DFT results

[TASK] C interstitial near the nitrided SiO₂/4H-SiC interface on the polar (0001) and (000-1) faces, 5.6 Å into the amorphous SiO2 from interface 2, the C face, (000-1), of 4H-SiC against nitrided SiO2, bonded to 2 O + 1 Si at charge +2, bonded to 1 O + 2 Si at charge -2 (remark: one site in one model; shallow levels aren't counted; includes a wider rearrangement of the stack; its rebonding leaves an atom further out short of a bond; involves a charge that breaks a bond of the interface's own; the defect moves or rebonds away from this site): lowest-formation-energy charge state with the Fermi level at the valence band edge of 4H-SiC = 2 e, stable defect charge in the n-type limit (EF = E_CBM) of 4H-SiC = -1 e